Calculated properties

compound  space group  method  remark  bulk elastic modulus [GPa]
Sr2CaAg6  P6/mmm, #191  DFT (PBEsol)  -  47
CdHg3SSe3  Amm2, #38  r2SCAN meta-GGA  -  52
AcBr2I  Cmcm, #63  DFT (PBEsol)  -  33
ScFeAl2  P4/mmm, #123  DFT (PBEsol)  doubtful: it relaxed to a cell whose proportions differ from the given one's by over 8%  118
Y2Sc4As3Te3  P-1, #2  MACE-MPA-0 (machine-learned potential)  -  68
Co2IrNi3GeSi5  Pmm2  MACE-MPA-0 (machine-learned potential)  -  174
MgZn5Ge3O12  P1  SevenNet-l3i5 (machine-learned potential)  -  107
Ta4W3Ir  Pmmm, #47  HSE12s  -  279